Calculated properties

Task: estimate the optPBE-vdW result for a Co substitutional on Ni in Zr₂NiGe₂ (No. 12) (substitution level 1/6).
Answer: near-Fermi-level density of states (DOS, window half-width ≈ 0.4 eV) 0.544 states/eV per atom

Q: What does WC give for TiW₅AlCu (No. 25)?
A: The near-Fermi-level density of states (DOS, window half-width ≈ 0.4 eV) is 0.892 states/eV per atom.

Task: estimate the PBEsol result for a neutral Sc vacancy defect (3-fold site) in Sc₄BiAs₂ (No. 11) (28-atom simulation cell).
Answer: near-Fermi-level density of states (DOS, window half-width ≈ 0.4 eV) 0.598 states/eV per atom

Q: What does r2SCAN give for Ga8Al2N4As5P (Pm)?
A: The near-Fermi-level density of states (DOS, window half-width ≈ 0.4 eV) is 0.082 states/eV per atom and the excess enthalpy over a mechanical mixture of R3m Ga₄AlN₂P₃ and R3m Ga₄AlN₂As₃ is 3.661 meV per atom.